Simulation summary

crystal, symmetry, functional, optical absorption per unit volume of a small spherical particle in water between 400 and 700 nm [μm²/μm³], optical absorption per unit volume of a small spherical particle in water between 700 and 1350 nm [μm²/μm³]
CaNiCuGe2, I-4m2, r2SCAN, 20, 8.8
Ag2AsTeS4, P1, r2SCAN+rVV10, 9.1, 5.9
ScRh5Ga4, P4/mmm, r2SCAN, 15, 6.2
monoclinic Pd3Pt2Sn2, "C2/m, no. 12", r2SCAN, 22, 5.5
tetragonal V2CoRh, "P4/mmm, no. 123", r2SCAN, 8.3, 3.7
tetragonal Sr2Pt4ZnAl3, "P-4m2, no. 115", r2SCAN, 28, 5.1
tetragonal Ba2Ir3AgSn4, "P-4m2, no. 115", r2SCAN, 27, 6.5
Ta2NiGe, P21/m, r2SCAN, 13, 5.5
ScCu2Zn, P63/mmc, r2SCAN, 20, 7.4
NaCu3Ru4O12, Im-3, r2SCAN+U, 14, 14
monoclinic ZrPdZn2, "P21/m, no. 11", r2SCAN, 17, 5.7
tetragonal Sr6Sb3O2, "I4/mmm, no. 139", r2SCAN+rVV10, 3.7, 10
HfTiRuRh, F-43m, r2SCAN, 11, 6.3
hexagonal YCo3ZnB, "P6/mmm, no. 191", r2SCAN, 18, 5.3
orthorhombic ScHf2Pt3, "Pmmn, no. 59", r2SCAN, 24, 6.8
tetragonal Ag3Au, "I4/mmm, no. 139", r2SCAN, 48, 0.66
BaPt2Ge2, Cmcm, r2SCAN, 17, 4.7
cubic YScAgAu, "F-43m, no. 216", r2SCAN, 31, 8.2
tetragonal Ba2Au4ZnSi3, "P-4m2, no. 115", r2SCAN, 20, 6.7
orthorhombic SrCu6Ga6, "Immm, no. 71", r2SCAN, 13, 3.4
Ti5Ir6Cu, Immm, r2SCAN, 7.7, 3.5
cubic Fe3Ga, "Pm-3n, no. 223", r2SCAN, 17, 5.3
monoclinic Zr5TaRh6, "C2/m, no. 12", r2SCAN, 12, 4.7
Ti2AuSn, P4/mmm, r2SCAN, 14, 5.0
SrRh6Bi4, P-6m2, r2SCAN, 16, 4.7
hexagonal Sr4Pt9Al13, "P-6m2, no. 187", r2SCAN, 27, 4.0
trigonal Zr2Ni3CuIn2, "P3m1, no. 156", r2SCAN, 11, 7.4
orthorhombic Ca6Pd5Cu, "Immm, no. 71", r2SCAN, 38, 3.1
tetragonal ScTiFe2, "P4/mmm, no. 123", r2SCAN, 15, 6.8
hexagonal Ti2Zn2GaAl, "P-6m2, no. 187", r2SCAN, 13, 5.9
NbCrMn4, F-43m, r2SCAN, 11, 3.6
orthorhombic Sr2MgAu2, "Immm, no. 71", r2SCAN, 35, 5.1